Computed values

CaO6PbTiZr (#82) by r2SCAN meta-GGA -> electron effective mass 1.04 m₀
AlO6Sc2Y (#146) by r²SCAN+rVV10 -> electron effective mass 1.70 m₀
Li4TeSeO8 (Amm2) by r2SCAN meta-GGA -> electron effective mass 0.72 m₀
BiSbSe2Te (#10), two-dimensional crystal, 2 ML by DFT-LDA -> electron effective mass 0.09 m₀